First-principles data

Within MACE-MPA-0 (machine-learned potential), YGe₂TaO₈ in I-4m2, #119 (remark: without LO-TO splitting) is found to have a highest zone-center phonon of 847 cm⁻¹.

aluminum vanadate in F-43m, #216 was studied in BLYP, where its bulk modulus equals 92 GPa.

SbSO in I4/mmm (-2% uniaxial strain along [110]) was studied in AM05, where its lowest optical phonon at the zone centre (negative if imaginary) equals 45.56 cm⁻¹.

Within r2SCAN+D3(BJ), Mg₂AsP₇ in P1, #1 (-1% biaxial strain in the (001) plane) is found to have a calculated band gap of 0.56 eV.

Within r2SCAN, InGaAl₃As₅ in Imm2, #44 is found to have a density of 4.450 g/cm³, a mean distance to the nearest neighbour of 2.478 Å, a lattice constant a of 4.072 Å, a lattice constant b of 4.072 Å, a lattice constant c of 28.81 Å and a mean distance from the As site to its 4 nearest neighbours of 2.495 Å.

CsAlC₂O₆ in R-3, #148 was studied in r2SCAN, where its electron effective mass equals 0.71 electron masses.

Sn2O3 in C2/m (-2% biaxial strain in the (001) plane) was studied in r2SCAN+D3(BJ), where its energy relative to the unstrained cell equals 5.275 meV/atom and its mean in-plane stress, positive in tension equals -2.791 GPa.

Within PBEsol, Ta₃Ir₂NiZnAl₂ in Amm2, #38 is found to have a bulk modulus of 224 GPa.

Within r2SCAN, orthorhombic barium disilicide in Pnma, #62 (-1.6% biaxial strain in the (010) plane) is found to have a longest distance from Si to its first shell of neighbours of 2.415 Å and a strain normal to the (010) plane of 1.066 %.

Within AM05, LiAu₂Si in Fm-3m, #225 (remark: without LO-TO splitting) is found to have a highest zone-center phonon of 373 cm⁻¹.

WPtCu in I4mm was studied in PBEsol (remark: without LO-TO splitting), where its highest zone-center phonon equals 241 cm⁻¹.

Ta2NbSi in Ama2 (+1% biaxial strain in the (010) plane, other dimensions held) was studied in HSE06, where its density of states within about 0.2 eV of the Fermi level equals 0.786 states/eV per atom, its energy relative to the unstrained cell equals 4.427 meV/atom and its mean in-plane stress, positive in tension equals 4.325 GPa.